formula  case  method  remark  result
Si(100)(2×1)-H, one H atop each dimer atom  etch step (*Si)2(*SiH)Si(OH) + H2O(g) + NH3(g) → (*Si)2Si(OH)2 + *SiH2 + NH3(g) (H2O breaking the Si-Si dimer bond, with NH3 as the proton's relay), surface area of 1.18 nm² per cell  rev-vdW-DF2//r2SCAN+rVV10  r2SCAN+rVV10 missed its lab check on barriers; a higher saddle may lie on the way; a lower path may exist; the saddle covers only part of the step  activation barrier (from the adsorbed state) 0.86 eV; transition-state energy (relative to the separated reactants) -0.04 eV; reverse barrier (from the adsorbed products) 1.52 eV
amorphous SiO$_{2}$ with 4.1 OH/nm²  reaction O-H* + SiMe3(NC4H8) → O-SiMe3* + pyrrolidine (first ligand exchange), A = 1.45 nm² per surface cell  HSE06-D3(BJ)//r2SCAN+rVV10  r2SCAN+rVV10 missed its lab check on barriers; a barrierless path may exist; one patch of a glass that a learned potential made; the saddle covers only part of the step  activation barrier (from an intermediate) 0.53 eV; transition-state energy (relative to the separated reactants) -0.79 eV; reverse barrier (from the adsorbed products) 1.19 eV; overall barrier (largest rise from any state to a later one, desorption included) 0.95 eV